Calculated properties

Crystal; Symmetry; Case; Functional; Remark; Result; measured
CoPS₄; -; two-dimensional crystal; DFT-PBEsol; -; ionization energy 5.70 eV; -
AgSbF₂Br₂; P4mm; -; PBE+D3(BJ); -; volume 21.2 Å³/atom; -
VLiI₂F; C2/m; on the lattice of VCuI2F; DFT-PBEsol; -; "mean distance to the nearest neighbour 2.468 Å; mean distance from the Li site to its 4 nearest neighbours 2.796 Å"; -
BaSrTi₂O₆; Fm3̄m; -; rigid-ion Morse (force field); -; "shear modulus (Hill average) 91.66 GPa; Young's modulus (Hill average) 232.1 GPa; elastic constant C11 239.3 GPa; elastic constant C12 128.3 GPa; elastic constant C44 128.3 GPa; Poisson's ratio (Hill average) 0.266"; -
Sn4S5Se3; Pm; -; DFT-r2SCAN; doubtful: it includes the strain energy of another functional's geometry; energy of formation -0.46 eV/atom; -
InAlO₃; P6₃/mmc; +0.5% biaxial strain in the (0001) plane; PBE+D3(BJ); -; theoretical band gap 2.34 eV; -
zincblende CdSe; -; -; PET-OMAD-S (machine-learned potential); -; "shear modulus (Hill average) 14.54 GPa; Young's modulus (Hill average) 39.85 GPa; elastic constant C11 62.04 GPa; elastic constant C12 45.66 GPa; elastic constant C44 21.35 GPa"; "CdSe (F-43m): Young's modulus = 53 GPa (film, on GaSb (211)B substrate, nanoindentation); CdSe (P63mc): shear modulus = 15 GPa (polycrystal, 298 K)"
Ag₂Co₂AlGaO₆; Pmm2; spins ferromagnetic; HSEsol; -; net moment 0.50 μB/atom; -
ZrPtP₂Cl₂; Pm; +0.5% uniaxial strain along [100]; PBE+D3(BJ); -; "energy relative to the unstrained cell 0.112 meV/atom; uniaxial stress, positive in tension 0.343 GPa"; -
K2SeBr6; Fm-3m; -2% uniaxial strain along [110]; PBEsol+D3(BJ); doubtful; mean electron mass 0.24 m_e; -
HfZrC₂; R3̄m; -2.4% biaxial strain in the (0001) plane; SevenNet-0 (machine-learned potential); -; "energy relative to the unstrained cell 21.32 meV/atom; mean in-plane stress, positive in tension -11.32 GPa"; -
Bi2VAsO8; I-4; +1.6% biaxial strain in the (110) plane, other dimensions held; PET-OMat-S (machine-learned potential); -; "energy relative to the unstrained cell 5.754 meV/atom; mean in-plane stress, positive in tension 4.144 GPa"; -
CuPt-ordered Ga₂PAs; R3m; on the lattice of Al2PAs; HSEsol; -; theoretical smallest direct gap 1.540 eV; GaP0.5As0.5 (alloy, F-43m): smallest direct gap = 2.04 eV (polycrystal, 1e+17 carriers per cm³, 300 K, electroreflectance)
HfMoN₂; P3̄m1; -1.6% biaxial strain in the (11-20) plane; DFT-PBE; -; "density of states within about 0.2 eV of the Fermi level 0.300 states/eV per atom; mean Fermi velocity 3.605 10⁵ m/s; energy relative to the unstrained cell 11.58 meV/atom; mean in-plane stress, positive in tension -10.57 GPa"; -
W₂TiVO₈; Immm; -2.4% biaxial strain in the (001) plane; DFT-HSE06; not the ground state; theoretical band gap 0.00 eV; -
tetragonal ZrO₂; -; -; DFT-HSE06; -; theoretical band gap 5.72 eV; band gap = 5.8 eV (tetragonal)